HF* → F* + H* on Si-terminated tetragonal MoSi2(112) with 16.9 F/nm² precoverage, slab area 1.24 × 10⁻¹⁴ cm² per cell / r²SCAN+rVV10//rev-vdW-DF2 (remark: the same calculation in rev-vdW-DF2 missed its lab check on clean surfaces' barriers; the layer has a lower arrangement that the search missed; the barrier may be too high, as the path starts above the reactants' lowest state; the surface itself rearranges; the layer rearranges into a higher form than its reference, and a lower one may exist; may include a further rebuilding of the surface) / transition-state energy relative to the gas-phase reactant: 0.62 eV / ΔE_a,app (covered − clean), with gas-phase reference states: 0.58 eV
elementary step (CH3)3CNH2(ad) → CH3C(CH2)(CH3)NH2(ad) + H(ad) on acac-modified Mo(110) (ligand density 2.3 nm⁻²), 1.75 nm² cell, acac: acetylacetonate / optB88-vdW//rev-vdW-DF2 (remark: the same calculation in rev-vdW-DF2 missed its lab check on clean surfaces' barriers; the layer has a lower arrangement that the search missed; any barrier to entering the layer is left out) / transition-state energy relative to the gas-phase reactant: -0.16 eV